Simulation summary

Compound & Space group & Case & Method & Remark & Result \\
\hline
SrNbO3 & #140 & - & r2SCAN+rVV10 & - & density of states N(E) averaged over approximately EF ± 0.4 eV 0.252 states/eV per atom \\
Ir2PtNiAl4 (110) & #99 & 8.3 Å film & r²SCAN & - & average nearest-neighbor distance ⟨dNN⟩ 2.510 Å; z_max − z_min of the slab's atomic positions 6.622 Å; shortest interatomic distance 2.386 Å \\
MgLa2Zn3 & #123 & - & HSE & doubtful: it relaxed to a cell whose proportions differ from the given one's by over 8% & density of states N(E) averaged over approximately EF ± 0.4 eV 0.538 states/eV per atom \\
HfTaNb2C4 (11-20) & #160 & 4.8 Å film & GGA-PBEsol & - & E_vac − EF 3.95 eV \\
Hf3Ge2 & #127 & vanadium-for-germanium substitution, 1 in 12 & r2SCAN+SOC & doubtful: it includes the strain energy of another functional's geometry & energy of substitution 2.68 eV \\
RbSO2H & #12 & barium-for-rubidium substitution (5-fold site), 1 in 8 & vdW-DF-cx & doubtful & calculated maximum bandgap in the neighbourhood of the Fermi energy 1.422 eV \\
Mg6VZnO8 & #123 & neutral oxygen monovacancy (next to 5 Mg and 1 V), 32-atom cell, from the pure elements & GGA-PBEsol & - & E_form 6.30 eV \\
Cd6Te5Se & #23 & - & HSE03 & doubtful: it includes the strain energy of another functional's geometry & E_mix (ref. CdTe and CdSe, both P3121) 5.967 meV per atom \\
Ag4Cd2Sn2Te7Se & #8 & middle pair & GGA-PBEsol & - & binding energy Eb of the defect pair (negative for attraction) 0.002 eV \\
YScCu & #129 & neutral yttrium-on-scandium antisite, 24-atom cell, from the pure elements & HSE & doubtful: it includes the strain energy of another functional's geometry & E_form 0.40 eV \\
NbTi5Si6 & #71 & arsenic-for-silicon substitution (site 1 of 3), 1 in 12 & HSE12 & - & density of states N(E) averaged over approximately EF ± 0.4 eV 0.348 states/eV per atom \\
Ni2ZrGe2 & #129 & - & GGA-PBEsol & - & bulk modulus B0 164 GPa \\
TiNb3Ga2 & Cmmm & (010) surface, 13.0 Å film & HSE & - & calculated band gap 0.00 eV \\
LaYO3 (10-11) & #191 & 16.2 Å film & r²SCAN & - & E_vac − E_VBM 4.07 eV \\
Nb8Cu3NiAl12 & #166 & - & PET-OMat-S (machine-learned potential) & - & atomic volume 15.3 Å³/atom \\
Sc2HfGa & #123 & - & GGA-PBEsol & - & density of states N(E) averaged over approximately EF ± 0.2 eV 0.922 states/eV per atom; polycrystalline shear modulus in the Voigt-Reuss-Hill approximation 52.51 GPa; E_Hill 130.6 GPa; elastic constant C11 149.2 GPa; elastic constant C12 34.68 GPa; elastic constant C13 71.31 GPa \\
WTe2 & - & selenium-for-tellurium substitution in a sheet, 7.14% Se & TPSS & doubtful & electron affinity 3.67 eV \\
Ti2CoNiSi2 & Pmc21 & - & PET-OMat-S (machine-learned potential) & - & polycrystalline shear modulus in the Voigt-Reuss-Hill approximation 92.25 GPa; E_Hill 234.2 GPa; maximum zone-centre vibrational frequency of the computational cell 425.9 cm^-1; E_mix (ref. TiCoSi and TiNiSi, both Pnma) 5.927 meV per atom; Hill-averaged Poisson ratio 0.270; vL (polycrystal) 7.169 km s⁻¹ \\
Nb3C2 & R-3c & neutral Nb interstitial, 40-atom cell, C-rich & r2SCAN+SOC & doubtful: it includes the strain energy of another functional's geometry & E_form 7.22 eV \\
Pb5S3Te2 (010) & #166 & 8.7 Å film & SOGGA & - & calculated band gap 1.11 eV \\
Y3PtAu2In3 & #189 & - & vdW-DF3-opt1 & - & density of states N(E) averaged over approximately EF ± 0.2 eV 0.486 states/eV per atom \\
Ag2ZnCl4 & I-4 & Se substituting for Cl, 5% Se & GGA-PBEsol & - & net spin magnetic moment per cell 1 Bohr magnetons; maximum atom-resolved spin moment 0.296 Bohr magnetons \\
Y3Si & - & (010) film, about 14 Å thick, with La for the outermost Y & GGA-PBEsol & - & calculated band gap 0.00 eV \\
BaZrO3 & #74 & scandium-for-zirconium substitution, 1 in 8 & HSE & doubtful & net spin magnetic moment per cell 1 Bohr magnetons \\
PdNb2Te6 & #12 & sheet, 1 layer & r2SCAN+D3(BJ) & - & average nearest-neighbor distance ⟨dNN⟩ 2.718 Å; separation of the outermost nuclei along the surface normal 4.258 Å; unit-cell edge length a 3.575 Å; unit cell dimension b 20.13 Å \\
C49 TiSi2 & Cmcm & Pt substituting for Si (12-fold site), 1 in 20 & r²SCAN & - & density of states N(E) averaged over approximately EF ± 0.4 eV 0.342 states/eV per atom \\
In2Ga2Se3S & #42 & - & r²SCAN & - & atomic volume 25.5 Å³/atom \\
Mn3ZnC & #221 & phosphorus-for-carbon substitution, 25% P & r²SCAN & - & density of states N(E) averaged over approximately EF ± 0.4 eV 0.569 states/eV per atom; spin polarization near the Fermi level -6.11 %; net spin magnetic moment per cell 35.57 Bohr magnetons; maximum atom-resolved spin moment 3.191 Bohr magnetons \\
AgCuO2 & #194 & - & GGA-PBEsol & - & density of states N(E) averaged over approximately EF ± 0.4 eV 0.599 states/eV per atom; spin polarization near the Fermi level 13.99 %; maximum atom-resolved spin moment 0.683 Bohr magnetons \\
Mn2AgAl3 & #123 & - & HSE12 & - & density of states N(E) averaged over approximately EF ± 0.4 eV 0.251 states/eV per atom; spin polarization near the Fermi level -19.48 %; maximum atom-resolved spin moment 3.691 Bohr magnetons \\
Cu2Fe3Al3 & #71 & - & r²SCAN & doubtful: it relaxed to a cell whose proportions differ from the given one's by over 8% & calculated band gap 0.00 eV \\
LiLaSn2 & Cmcm & - & r²SCAN & - & formation energy -0.72 eV/atom \\